MoP(0001) on a CaF$_2$(111) substrate by r2SCAN+rVV10 -> d$_{min}$ (film–substrate) 2.35 Å, interface dipole potential 1.38 eV
P63/mmc Ru(0001) on I4122 CdAs2(110), fit 2 by r2SCAN+rVV10 -> d$_{min}$ (film–substrate) 2.39 Å, interface dipole potential 1.09 eV
PbCl$_2$(100) on a Si(111) substrate, fit 3 by r2SCAN+rVV10 -> d$_{min}$ (film–substrate) 2.14 Å
Rh$_2$P(110) on a CaZrO$_3$(100) substrate by r2SCAN+rVV10 -> d$_{min}$ (film–substrate) 2.04 Å, interface dipole potential 0.653 eV
NiS(11$\bar{2}$0) on a WSe$_2$(0001) substrate, fit 2 by r2SCAN+rVV10 -> d$_{min}$ (film–substrate) 3.29 Å, interface dipole potential 0.321 eV
NbSe$_2$(0001) on a RuSb$_2$(110) substrate by r2SCAN+rVV10 -> d$_{min}$ (film–substrate) 2.71 Å, interface dipole potential 1.37 eV
Sr$_3$P$_4$(110) on an InP(100) substrate by r2SCAN+rVV10 -> d$_{min}$ (film–substrate) 2.17 Å
Cmcm CaTi2O4(021) on I4/mmm Ba2SnO4(001), fit 2 by r2SCAN+rVV10 -> d$_{min}$ (film–substrate) 1.77 Å, interface dipole potential 2.51 eV
Sb$_2$Te(0001) on a hexagonal CdS(11$\bar{2}$0) substrate by r2SCAN+rVV10 -> d$_{min}$ (film–substrate) 3.09 Å, interface dipole potential -0.561 eV
LaCd(111) on an InSe(0001) [P6$_3$/mmc] substrate by r2SCAN+rVV10 -> d$_{min}$ (film–substrate) 2.82 Å, interface dipole potential -2.94 eV
Al(111) on a TiS$_2$(0001) substrate by r2SCAN+rVV10 -> d$_{min}$ (film–substrate) 2.41 Å, interface dipole potential -1.77 eV
P4/mmm NbIr(101) on P42/mnm TiO2(100) by r2SCAN+rVV10 -> d$_{min}$ (film–substrate) 1.93 Å, interface dipole potential -1.33 eV
P63/mmc Ti2GaN(0001) on R-3 CaPdF6(01-12) by r2SCAN+rVV10 -> d$_{min}$ (film–substrate) 2.07 Å, interface dipole potential -2.37 eV
Nb(110) on a BeO(11$\bar{2}$0) substrate by r2SCAN+rVV10 -> d$_{min}$ (film–substrate) 2.22 Å, interface dipole potential 1.24 eV
MoSi$_2$(001) on a BaTiF$_6$(10$\bar{1}$0) substrate by r2SCAN+rVV10 -> d$_{min}$ (film–substrate) 1.77 Å, interface dipole potential 0.0957 eV
cubic TaN(100) on a Ba$_2$ZrO$_4$(001) substrate, fit 2 by r2SCAN+rVV10 -> d$_{min}$ (film–substrate) 1.99 Å, interface dipole potential 2.70 eV